Calculations on a Si vacancy (VSi) in zircon-type HfSiO4 (charge -2, spin 1, about C2 symmetry, nucleus: Si with 4 O at 1.62 to 1.63 Å, 3.4 Å from the atom with the most spin, mean of 2 alike) with HSE06 hybrid DFT (remark: this charge is never the stable one; the isotropic part lacks core polarization) yield an isotropic part of the ²⁹Si hyperfine tensor of 0.18 MHz and an A_dip(²⁹Si) (A∥ = A_iso + 2A_dip) of -0.25 MHz.
With r2SCAN on HSE06 geometries, we obtain for a F–Sn defect pair (F_i–Sn_Si) in Si (charge 0, spin 1/2, about Cs symmetry, nucleus: Si with 3 Si at 2.33 to 2.34 Å and 1 Sn at 2.51 Å, 2.51 Å from the atom with the most spin, mean of 2 alike) (remark: this charge is never the stable one; probably depends on the cell's size; the isotropic part lacks core polarization) an isotropic part of the ²⁹Si hyperfine tensor of -36.6 MHz and an A_dip(²⁹Si) (A∥ = A_iso + 2A_dip) of -2.76 MHz.
With PBEsol on HSE06 geometries, we obtain for antisite N on the Si sublattice (NSi) in beta-Si3N4 (charge +2, spin 1/2, about Cs symmetry, nucleus: Si with 4 N at 1.72 to 1.73 Å, 1.72 Å from the atom with the most spin, the higher in isotropic coupling's size of 2 such) (remark: the isotropic part lacks core polarization) an isotropic part of the ²⁹Si hyperfine tensor of 25.9 MHz and an A_dip(²⁹Si) (A∥ = A_iso + 2A_dip) of 0.66 MHz.
With HSE06 hybrid DFT, we obtain for a B–Al defect pair (BSi–AlSi) in low quartz (SiO2) (charge -1, spin 1/2, about C1 symmetry, nucleus: Si with 4 O at 1.59 to 1.63 Å, 3.24 Å from the atom with the most spin) (remark: HSE06, which gave the structure, may spread the hole too far; the isotropic part lacks core polarization) an isotropic part of the ²⁹Si hyperfine tensor of 2.27 MHz and an A_dip(²⁹Si) (A∥ = A_iso + 2A_dip) of -0.41 MHz.
Calculations on a vacancy–P defect pair (VSi–PGe) in zinc-blende Si0.5Ge0.5 (an ordered alloy, charge -2, spin 1/2, about Cs symmetry, nucleus: Si with 4 Ge at 2.41 to 2.47 Å, 2.47 Å from the atom with the most spin, mean of 2 alike) with HSE06 hybrid DFT (remark: the isotropic part lacks core polarization) yield an isotropic part of the ²⁹Si hyperfine tensor of -60.3 MHz and an A_dip(²⁹Si) (A∥ = A_iso + 2A_dip) of -7.41 MHz.
Calculations on Si on In's site next to interstitial O in bixbyite In2O3 (Ia-3) (charge +2, spin 1/2, on the In site with 6 O at a mean 2.19 Å, about C1 symmetry, nucleus: Si with 6 O at 1.73 to 1.92 Å, part of the defect, 1.87 Å from the atom with the most spin) with r2SCAN on HSE06 geometries (remark: the isotropic part lacks core polarization) yield an isotropic part of the ²⁹Si hyperfine tensor of 15.8 MHz and an A_dip(²⁹Si) (A∥ = A_iso + 2A_dip) of -0.21 MHz.
Calculations on a C vacancy (VC) in 4H-SiC (4H polytype, charge +1, spin 1/2, on the quasi-cubic site of C, about Cs symmetry, nucleus: Si with 3 C at 1.86 to 1.91 Å, 3.04 Å from the atom with the most spin) with r2SCAN on HSE06 geometries (remark: the isotropic part lacks core polarization) yield an isotropic part of the ²⁹Si hyperfine tensor of -112 MHz and an A_dip(²⁹Si) (A∥ = A_iso + 2A_dip) of -13.8 MHz.
Calculations on Cu on the Si site (CuSi) in sinoite (Si2N2O) (charge -1, spin 1, about C1 symmetry, nucleus: Si with 1 O at 1.64 Å and 3 N at 1.69 to 1.74 Å, 3.08 Å from the atom with the most spin) with DD-PBE0 on HSE06 geometries (remark: the isotropic part lacks core polarization) yield an isotropic part of the ²⁹Si hyperfine tensor of -2.63 MHz and an A_dip(²⁹Si) (A∥ = A_iso + 2A_dip) of -0.94 MHz.